{"formula": "substitutional H on an O site in amorphous indium gallium oxide (In/Ga = 1/1)", "xc": "DD-PBE0", "remark": "a learned potential made the glass; not checked against measurements; in r2SCAN it would probably ionise first at some sites", "standard deviation across sites of the minimum activation energy for a single hop of H from a metal to a hydroxyl, in the +1 charge state [eV]": 0.31, "SD over sites of the lowest one-hop barrier, H moving among the metal atoms, q = +1 [eV]": 0.76}
{"formula": "amorphous InGaZnO4 of low density (4.75 g/cm³)", "case": "O atom (bonded to 2 In and 2 Zn; 3.61 Å from the defect) at an O vacancy holding two H (charge +2; as one H on metal and a hydroxyl; the missing O was bonded to 2 In, 1 Ga and 1 Zn; nearest metals Zn at 2.0 Å, Ga at 2.1 Å, In at 2.6 Å, In at 2.7 Å and Ga at 3.3 Å)", "xc": "DFT-r2SCAN", "remark": "not checked against measurements; a learned potential made the glass; without the cell's charged background, about 0.2 eV higher per unit of positive charge; with the core hole its sign may differ", "ΔEB(O 1s, initial state) with respect to the pristine-film O average [eV]": 0.06, "O 1s binding energy shift in the initial-state approximation, relative to the same atom without the defect [eV]": 0.26}
{"formula": "hcp Ru(11-20) with 7.5 × 10¹⁴ H atoms/cm², randomly deposited and annealed", "case": "configurational average (2 samples), supercell area A = 80 Å²", "xc": "DFT-r2SCAN", "remark": "not checked against measurements", "fraction of reflected electrons with conserved in-plane wavevector": 0.75, "fraction of electrons reflected into a different band": 0.53}
{"formula": "gas-phase ion-pair formation e⁻ + MoOCl(OiPr) → MoO(OiPr)⁺ + Cl⁻ + e⁻", "xc": "r2SCAN-D4//ωB97X-D3(BJ)", "remark": "not checked against measurements", "thermochemical threshold at 0 K [eV]": 8.36}
{"formula": "gaseous OsO3F", "case": "name: fluorotrioxoosmium", "xc": "B2GP-PLYP-D3(BJ)//ωB97X-D3(BJ)", "remark": "not checked against measurements; spin-contaminated", "vertical detachment energy of the anion [eV]": 4.66}
{"formula": "rutile TiO2 with 1 Al for Ti and 1 Ta for Ti in 8 formula units", "case": "lowest arrangement found, (110) film clamped to the lattice of IrO2, space group Cm", "xc": "DFT-PBEsol", "remark": "not checked against measurements; for one orientation of the dopants", "strain energy with respect to the stress-free structure [meV per formula unit]": 137.1, "½(σ11 + σ22) in the film plane (positive when tensile) [GPa]": 7.9, "εin-plane imposed through the basal lattice constant (tensile strain positive) [%]": -2.61, "imposed in-plane lattice strain via the c-axis length (+ = tensile) [%]": 6.96}
{"formula": "hydroxylated α-Al2O3(0001) (15.3 bridging OH/nm²)", "case": "Ti atom (in C9H21O3Ti; bonded to 3 O, and to 3 O of the surface) of the adsorbed product of the step O-H* + Ti(OiPr)4 → O-Ti(OiPr)3* + iPrOH, surface concentration Γ = 0.73 nm⁻²", "xc": "r2SCAN+rVV10", "remark": "the product may have lower forms", "shortest Ti–O bond length [Å]": 1.86, "maximum bond distance r_max(Ti–O) [Å]": 1.88, "shortest adsorbate–surface Ti–O distance [Å]": 1.87, "longest Ti–O bond length to the surface [Å]": 2.25, "height above the topmost non-hydrogen atom of the adsorbate-free surface [Å]": 1.4}
{"formula": "F atom adsorbed on bare MgO(100)", "case": "at an adsorbate coverage of 0.71 per square nanometre", "xc": "r2SCAN+rVV10", "net Bader charge of the adsorbate [e]": -0.77, "change in vacuum level on adsorption [eV]": 0.39, "adsorbate magnetic moment, Hirshfeld spin analysis, magnitude [Bohr magnetons]": 0.19}